formula & system & functional & remark & result \\
\hline
reaction NH2* → NH* + H* on Ru(0001) precovered with 9.8 NH per nm² & slab cell with a surface area of 1.02 nm² & r2SCAN+rVV10//rev-vdW-DF2 & not checked against measurements; the layer rearranges into a higher form than its reference, and a lower one may exist & ΔrE for separately adsorbed species -0.01 eV \\
elementary reaction Rh(acac)3(ads) → Rh(acac)2(ads) + acac(ads) on the Rh(211) surface & acac: acetylacetonate & rev-vdW-DF2 & this method puts whole depositions too far uphill & ΔrE for separately adsorbed species -2.28 eV \\
bare Mo(110) & reaction Mo(NtBu)2(NMe2)2 → Mo(NtBu)2(NMe2)* + NMe2* (Mo(NtBu)2(NMe2)2 = bis(tert-butylimido)bis(dimethylamido)molybdenum) at a full inhibitor layer of (dimethylamino)trimethylsilane (bound by SiMe3(NMe2) → SiC5H14N* + ½ H2; 2.0 per nm²), 1.54 nm² cell & r2SCAN+rVV10 & not checked against measurements; a product has no bond to the surface, and might desorb; the inhibitors move aside, over an unknown barrier & reaction energy to the adsorbed products, relative to the separated reactants -0.05 eV \\
elementary step CH3NC(CH3)NCH2* + * → CH3NC(CH3)NCH* + H* on Ni(111) & - & rev-vdW-DF2 & not checked against measurements & ΔrE for separately adsorbed species -0.09 eV \\
Si(100)-(2×1), with one Cl on each dimer atom & etch step (*Si)2GeCl2 → the surface without it + GeCl2(g) (GeCl2 leaving; once the site has reacted with 1 Cl2; Ge in place of the reacting Si atom), 1.18 nm² cell & r2SCAN+rVV10 & this method missed its lab check on desorption; includes the strain of a crowded layer & energy of reaction with the products at infinite separation 0.79 eV; desorption energy of the volatile product 0.39 eV \\
NH* + O* → OH* + N* on the aluminum-terminated (110) surface of Al3Ta & - & r2SCAN+rVV10//rev-vdW-DF2 & not checked against measurements & ΔrE for separately adsorbed species 1.10 eV \\
α-cristobalite SiO2(101) surface with 4.9 Cl atoms per nm² & reaction Cl* + aniline → NHPh* + HCl, in-plane cell area 1.63 nm² & optB88-vdW//r2SCAN+rVV10 & not checked against measurements & reaction energy to the adsorbed products, relative to the separated reactants -0.36 eV; net reaction energy with reactants and products at infinite separation -0.01 eV; E_des of the gaseous product 0.36 eV \\
reaction Ni(CH2CHCH)(Cp)* → Ni(Cp)* + CH2CHCH* on Al/Ni-terminated NiAl(110) & - & r2SCAN+rVV10//rev-vdW-DF2 & this method puts whole depositions too far uphill & ΔrE for separately adsorbed species -0.28 eV \\
MoO(OH)Cl2* dissociation to MoOCl2* + OH* on Si-terminated MoSi2(112) (tetragonal phase) & - & optB88-vdW//rev-vdW-DF2 & this method puts whole depositions too far uphill & ΔrE for separately adsorbed species -0.56 eV \\
elementary step cyclo[CH(SiI2)CHCHCHCH]* → cyclo[CH(SiI)CHCHCHCH]* + I* on the Co/Si-terminated CoSi(100) surface & - & r2SCAN+rVV10//rev-vdW-DF2 & not checked against measurements; a bond is so stretched that an adsorbate may be little more than its pieces; the slab's lower magnetic state isn't used & ΔrE for separately adsorbed species -0.06 eV \\
amorphous Si3N4, surface groups: 4.3 NH2/nm² + 4.3 NH/nm² & reaction Ru(dmbd)(CO)3 → RuC9H10O3(NH2)* (in which the surface's Si-N bond parts, with what it took from the surface in brackets; Ru(dmbd)(CO)3 = tricarbonyl(2,3-dimethylbutadiene)ruthenium), in-plane cell area 1.16 nm² & rev-vdW-DF2//r2SCAN+rVV10 & not checked against measurements; its edge-sharing tetrahedra may be unusually reactive; one patch of a glass that a learned potential made; the slab has a lower form & reaction energy to the adsorbed products, relative to the separated reactants -0.46 eV \\
the reaction acac* → CH3C(CH)O* + CH3CO* on Ir(111) & acac: acetylacetonate & optB88-vdW//rev-vdW-DF2 & not checked against measurements & ΔrE for separately adsorbed species -0.70 eV \\
Cu2O(100) with 5.6 bridging OH per nm² (a model of copper's native oxide) & reaction [C4H12NSi]* + Ru(tmm)(CO)3 → [C4H12NSi]Ru(tmm)(CO)2* + CO (Ru(tmm)(CO)3 = tricarbonyl(trimethylenemethane)ruthenium) at a full inhibitor layer of bis(dimethylamino)dimethylsilane (bound by SiMe2(NMe2)2 + H* → SiC4H12N* + C2H7N; 1.4 per nm²), less one molecule per cell,, 1.43 nm² cell & rev-vdW-DF2//r2SCAN+rVV10 & not checked against measurements & reaction energy to the adsorbed products, relative to the separated reactants 0.69 eV; net reaction energy with reactants and products at infinite separation 0.97 eV \\
NbCl2* → NbCl* + Cl* on the Si-terminated NbSi2(10-12) surface & - & r2SCAN+rVV10//rev-vdW-DF2 & this method puts whole depositions too far uphill; the surface itself rearranges & ΔrE for separately adsorbed species -0.27 eV \\
hydrogenated amorphous silicon carbon nitride (SiCN:H) with 21 at.% H (model composition Si46N32C26H28) & reaction Si-H + NH3 → Si-NH2 + H2 of one molecule with one Si-H bond, at one 1.49 Å bond picked for a low product, with the attacked Si bonded to 1 H, 2 N and 1 C, and the leaving H to 1 Si & r2SCAN on r2SCAN+rVV10 geometries & the same calculation in r2SCAN+rVV10 missed its lab check on reaction energies; the glass is a bond-switching model; this glass's gap and easiest reactions may be those of defects & energy change on reaction (starting from the free gas and the empty glass, by-product lost to the gas phase, negative if energetically favoured) -0.63 eV \\
amorphous WO3 with 4.1 OH per nm² (a model of tungsten's native oxide) & reaction Hf(OtBu)4 → Hf(OtBu)3* + OtBu* (Hf(OtBu)4 = tetrakis(tert-butoxo)hafnium), 1.46 nm² cell & rev-vdW-DF2//r2SCAN+rVV10 & not checked against measurements; one patch of a glass that a learned potential made & reaction energy to the adsorbed products, relative to the separated reactants -1.32 eV \\